[DFT (LDA)] Si6C5Ge (space group No. 8), ε_[001] = -1.6%, uniaxial: density of states within about 0.4 eV of the Fermi level = 0.079 states/eV per atom
[DFT-PBEsol] TiMoN2 (space group No. 174): density of states within about 0.4 eV of the Fermi level = 0.295 states/eV per atom
[DFT-PBEsol] Ti6CP5 (space group No. 10) (remark: doubtful: the average over energy may be far from the value at the Fermi level itself, and can even change the other way): density of states within about 0.4 eV of the Fermi level = 0.556 states/eV per atom
[DFT-PBE] RuIrNi2Si8 (space group No. 123): density of states within about 0.4 eV of the Fermi level = 0.288 states/eV per atom
[DFT-r2SCAN] Ta2Al3C4 (space group No. 194), ε_[1-100] = -1%, uniaxial: density of states within about 0.4 eV of the Fermi level = 0.130 states/eV per atom, energy relative to the unstrained cell = 1.327 meV/atom, uniaxial stress, positive in tension = -3.686 GPa
[revPBE] MoTa2VO8 (space group No. 8), ε_biax = -0.5% in the (001) plane: density of states within about 0.4 eV of the Fermi level = 0.283 states/eV per atom, spin polarisation near the Fermi level = 3.01 %, largest spin moment on one atom = 1.998 μB
[DFT (LDA)] Pt3PdSi2 (space group No. 38): density of states within about 0.4 eV of the Fermi level = 0.185 states/eV per atom
[PBE+rVV10L] VNbO4 (space group No. 119), ISPIN = 1: density of states within about 0.4 eV of the Fermi level = 0.466 states/eV per atom